1. adsorbate-free W(100), one impact of a neutral 15 eV He atom, incident along the normal, on a line that passes 1.81 Å from W at the top and 1.89 Å from W at the top, slab at 0 K, depths below the host's highest atom, negative above it: r²SCAN molecular dynamics (remark: one trajectory, not a mean) E_kin,slab(t = 301.3 fs) 2.96 eV
2. clean Si(100) surface with the p(2×2) buckled-dimer reconstruction, one impact of a neutral 50 eV Ar atom, incident at 75° from the normal, on a line that passes 1.56 Å from Si at the top and 1.55 Å from Si 0.7 Å below the top, slab at 0 K, depths below the host's highest atom, negative above it: r²SCAN molecular dynamics (remark: one trajectory, not a mean) E_kin,slab(t = 25.9 fs) 0.00 eV, E_kin,slab(t = 30.1 fs) 0.03 eV, E_kin,slab(t = 38.8 fs) 1.16 eV, E_kin,slab(t = 52 fs) 3.53 eV, E_kin,slab(t = 79.2 fs) 4.13 eV, E_kin,slab(t = 106.1 fs) 2.36 eV
3. adsorbate-free Pt(111), one impact of a neutral 6.8 eV Xe atom, incident at 30° from the normal, on a line that passes 1.00 Å from Pt at the top and 1.90 Å from Pt at the top, slab at 0 K, depths below the host's highest atom, negative above it: r²SCAN molecular dynamics (remark: one trajectory, not a mean) E_kin,slab(t = 1.3 fs) 0.00 eV, E_kin,slab(t = 24 fs) 0.00 eV, E_kin,slab(t = 44.4 fs) 0.00 eV, E_kin,slab(t = 64.9 fs) 0.00 eV, E_kin,slab(t = 86.4 fs) 0.06 eV, E_kin,slab(t = 107.2 fs) 1.00 eV